First-principles data

La2Ir2Cu [Immm]; vdW-DF-cx; density of states within about 0.2 eV of the Fermi level: 0.631 states/eV per atom